Simulation summary

Q: What does DFT (PBEsol) give for cubic antiperovskite Ca3GeO ([001] axis strained uniaxially by -0.75%)?
A: The lowest q = 0 optical phonon frequency ν_opt (minus sign if imaginary) is 104.1 cm⁻¹.

Q: What does rVV10 give for PO2 (C2)?
A: The lowest q = 0 optical phonon frequency ν_opt (minus sign if imaginary) is 27.25 cm⁻¹.

Task: estimate the DFT (r2SCAN) result for Sc2InAlN4 (R-3m).
Answer: lowest q = 0 optical phonon frequency ν_opt (minus sign if imaginary) 121.4 cm⁻¹, lattice thermal conductivity (κxx + κyy + κzz)/3 at 300 K 9.138 W/mK, 300 K lattice thermal conductivity (LTC) transverse to the c axis 10.60 W/mK, phonon thermal conductivity along the c-axis at 300 K 6.218 W/mK and directionally averaged lattice thermal conductivity at 300 K without isotope scattering 9.146 W/mK

Task: estimate the vdW-DF2 result for IrPt3Si8 (Pm-3m).
Answer: lowest q = 0 optical phonon frequency ν_opt (minus sign if imaginary) 89.90 cm⁻¹

Task: estimate the r2SCAN+D3(BJ) result for HfTi4S3Se7 (P3m1) (cell parameters taken from HfSn4S3Se7).
Answer: lowest q = 0 optical phonon frequency ν_opt (minus sign if imaginary) -35.12 cm⁻¹

Q: What does DFT (r2SCAN) give for Ru2Rh2Co (Immm)?
A: The lowest q = 0 optical phonon frequency ν_opt (minus sign if imaginary) is 125.4 cm⁻¹.

Task: estimate the hybrid DFT (HSE06) result for K3TaS4 (I-43m).
Answer: lowest q = 0 optical phonon frequency ν_opt (minus sign if imaginary) 44.85 cm⁻¹

Task: estimate the DFT (PBEsol) result for AgAsSnS4 (Imma).
Answer: lowest q = 0 optical phonon frequency ν_opt (minus sign if imaginary) 51.67 cm⁻¹